Calculated properties

Task: estimate the PBEsol on HSE06 geometries result for Al on C's site next to N on C's site in C (space group Fd-3m) (charge -1, spin 1/2, about Cs symmetry, nucleus: C with 4 C at 1.53 to 1.55 Å, 2.35 Å from the atom with the most spin, mean of 2 alike).
Answer: isotropic ¹³C hyperfine coupling a 37.8 MHz, axial ¹³C hyperfine coupling b (A∥ = a + 2b) 2.61 MHz and net spin on the atom (in its Voronoi cell) 0.029 electrons

Task: estimate the PBEsol on HSE06 geometries result for the C_{Si}–O_{C} pair in 4H-SiC (space group P6_3mc, No. 186) (4H polytype, charge +1, spin 1/2, on the hexagonal site of C and the quasi-cubic site of Si, about Cs symmetry, nucleus: C with 3 C at 1.56 to 1.57 Å, part of the defect and with the most spin).
Answer: isotropic ¹³C hyperfine coupling a 63.0 MHz, axial ¹³C hyperfine coupling b (A∥ = a + 2b) 49.2 MHz and net spin on the atom (in its Voronoi cell) 0.464 electrons